With r²SCAN, we obtain for orthorhombic Hf4CuIn2 [Cmmm, #65] a net magnetization of 0.00 μ_B/atom.